Computed values

With r²SCAN+rVV10, we obtain for Fr2 H4 Ni1 (space group I4/mmm, #139) a CBM effective mass of 0.48 m0.
With DFT-LDA, we obtain for Fe1 Ta1 Te3 (space group P21/m, #11) (spins alternating (010) planes) a total magnetic moment per atom of 0.00 μ_B/atom.